DFT results

Cl_1 on monolayer MoSe<sub>2</sub> | transition-state theory on rev-vdW-DF2 with r2SCAN+rVV10's prefactor (remark: the same calculation in r2SCAN+rVV10 missed its lab check on barriers) | single-path hopping rate in the most favorable direction at 25 °C: 8.3e+09 s⁻¹ | single-path hopping rate in the most favorable direction at 100 °C: 2.1e+10 s⁻¹
bare Ni(111) surface, ordered monolayer of the carboxylic acid C7H5F9O2 (R-COOH → RCOO* + ½ H2, R = 1H,1H,2H,2H-perfluorohexyl), areal density 3.21 nm⁻², 1-molecule supercell | optB88-vdW on rev-vdW-DF2 geometries (remark: this kind of calculation missed its lab check; such changes were mostly too negative; noisy by about 0.05 eV) | overlayer-induced change in work function ΔW: 0.62 eV